According to DFT (r2SCAN), NiVAs (Pnma, #62) has a resistivity times mean free path along worst axis of 144 ×10⁻¹⁶ Ω m².

At the DFT (r2SCAN) level, BaYPd2Al4 (Amm2) shows a resistivity times mean free path along worst axis of 27.5 ×10⁻¹⁶ Ω m².